At the r2SCAN meta-GGA level, the (201) surface of Ca2Ge7O16 (space group P-4b2) (ending in O over GeO, O, O and GeO, from the bulk band edges) shows an electron affinity of 3.6 eV.